Mn2Zr2CGe2 in #139, (100) face, 7.6-Å-thick slab; HSE03; work function 3.97 eV
W2B3 in Imm2, (010) surface, 12.3 Å film; HISS; work function 4.97 eV
VGeSb, film, in (100) orientation,, film thickness ~7 Å, plane indexed on the ordered lattice, Ti replacing the outermost V atoms; DFT-HSE06; work function 4.08 eV
NbVMo3 in #63, (001) face, 8.8-Å-thick slab; BEEF-vdW; work function 4.62 eV
CoCu3Al in #107, (110) face, 7.5-Å-thick slab; DFT-PBEsol; work function 4.65 eV
Au6AgIn2, film, in (100) orientation,, t ≈ 9 Å, outermost In atoms replaced with Sn; DFT-PBEsol; work function 4.52 eV
YPdAs2 in #129, (101) face, 11.1-Å-thick slab; DFT-r2SCAN; work function 4.61 eV
Y3RhNi in #11, (010) face, 7.9-Å-thick slab; HISS; work function 2.97 eV